Simulation summary

Formula & System & Method & Remark & Result \\
\hline
Cu(111) (clean surface) & Zn atom (bonded to 3 Cu of the surface) of the adsorbed product of the step ZnEt* → Zn* + Et* (earlier: ZnEt2 dissociates at its bond to Et), 1.14 nm⁻² coverage & PBEsol ΔSCF on r2SCAN+rVV10 geometries & not checked against measurements; the product may have lower forms & work-function-corrected Zn 2p3/2 core-level shift relative to Zn bonded to 2 C in gaseous ZnEt2 (adsorbate-free surface Φ added) -1.95 eV \\
bare wurtzite ZnO(10-10) & surface Zn atom (bonded to 3 O, and to S of the adsorbate; 0.1 Å above the adsorbate-free surface's top heavy atom; Zn-O 1.91 to 2.01 Å, Zn-adsorbate S 2.43 Å) beside reacted H2S (split into SH (on Zn) and H (on O)), coverage 0.75 per nm² & PBEsol ΔSCF on r2SCAN+rVV10 geometries & its lab check passed, but had no case like this; other products may be lower & Zn 2p3/2 CLS relative to the substrate component 0.23 eV \\
W(110) (clean surface) & Zn atom (bonded to 4 W of the surface) of the adsorbed product of the step ZnEt* → Zn* + Et* (earlier: ZnEt2 dissociates at its bond to Et), 0.88 nm⁻² coverage & r2SCAN ΔSCF on r2SCAN+rVV10 geometries & not checked against measurements; the product may have lower forms & work-function-corrected Zn 2p3/2 core-level shift relative to Zn bonded to 2 C in gaseous ZnEt2 (adsorbate-free surface Φ added) -2.47 eV; initial-state part of the Zn 2p3/2 shift (relative to Zn bonded to 2 C in gaseous ZnEt2, after adding the adsorbate-free surface's work function) 1.02 eV; final-state (screening) part of the Zn 2p3/2 shift (relative to Zn bonded to 2 C in gaseous ZnEt2, after adding the adsorbate-free surface's work function) -3.49 eV \\